Calculated properties

MgNaSb (P4/nmm), -1.2% (001) biaxial strain by PBE0@PBE -> calculated band gap E_g 2.21 eV
gallium(III) antimonide, uniaxial [111] strain of -1.5% by DFT (PBE) -> calculated band gap E_g 0.24 eV; vs expt.: unstrained GaSb (sphalerite, F-43m): band gap = 0.7 eV
wurtzite AlN (P63mc) by HSEsol -> calculated band gap E_g 5.81 eV; vs expt.: band gap = 6.1 eV
osmium tetraoxide (C2/c) by HSE06 hybrid DFT -> calculated band gap E_g 4.40 eV